* near-interface Si dangling bond with one Ge and two Si back-bonds under HfO2/SiO2 on Si-strained Si0.75Ge0.25(001), 0.4 Å into the Si0.75Ge0.25 from interface 1, the upper (001) face of Si0.75Ge0.25 against SiO2, total charge 0, reaction: Si-H + H′2 → Si-H′ + HH′: r²SCAN (remark: one path at one site in one model; the same calculation in HSE06 missed its lab check) initial-state energy EIS referenced to the isolated neutral passivated dangling bond and H2(g) -0.26 eV, final-state energy relative to the isolated neutral passivated site and gas-phase H2 0.09 eV
* As DB (backed by 2 Ga) near the Al2O3/GaAs(001) interface (As-terminated GaAs), 0.7 Å into the GaAs from interface 1, the upper As-terminated (001) face of GaAs against Al2O3, total charge 0, reaction: As-H + H′2 → As-H′ + HH′: RPBE (remark: one path at one site in one model; an end point may not be fully relaxed; not checked against measurements) initial-state energy EIS referenced to the isolated neutral passivated dangling bond and H2(g) 0.78 eV
* N dangling bond (backed by three Ga) near the interface of SiO2 on the polar faces of GaN, 0.8 Å into the GaN from interface 2, the N face, (000-1), of GaN against SiO2, total charge 0, reaction: N-H + H′2 → N-H′ + HH′: HSE06 (remark: one path at one site in one model; not checked against measurements) initial-state energy EIS referenced to the isolated neutral passivated dangling bond and H2(g) 0.01 eV, ΔETS relative to a lone neutral passivated DB and H2 gas 2.26 eV, final-state energy relative to the isolated neutral passivated site and gas-phase H2 0.01 eV